gaseous Cr(CO)5(OH2), name: aquapentacarbonylchromium; ωB97M-V//ωB97X-D3(BJ); C 2p character of the excess-electron orbital in the fragmented anion: 38 %; Cr 3d character of the excess-electron orbital in the fragmented anion: 29 %; O 2p character of the excess-electron orbital in the fragmented anion: 21 %; portion of the attached electron's MO in the fragmented anion not spanned by the occupied free-atom shells: 5 %; √⟨r²⟩ for the orbital holding the added electron in the fragmented anion: 2.0 Å